Simulation summary

antipolar Pbca HfO₂ (010) slab in vacuum (6 cation layers), orientation given for a 10.0 × 5.2 × 5.0 Å bulk cell, each surface with 2 NH in place of 2 O per 50 Å²; r²SCAN+rVV10 (remark: not checked against measurements); surface stress along the cell's 5.04 Å edge (positive if tensile) -3.03 N/m; surface stress perpendicular to the cell's 5.04 Å edge (positive if tensile) -4.99 N/m; magnitude of the shear surface stress along the cell's 5.04 Å edge 0.15 N/m